Q: What does DFT-LDA give for cubic Ti2Co (Fm-3m, cubic)?
A: The ΔH_f is 0.0 eV per atom.

Q: What does PET-OMAD-S (machine-learned potential) give for tetragonal GeSb2Se4 (I-4m2, tetragonal) (remark: doubtful: it includes the strain energy of another functional's geometry)?
A: The ΔH_f is -0.1 eV per atom.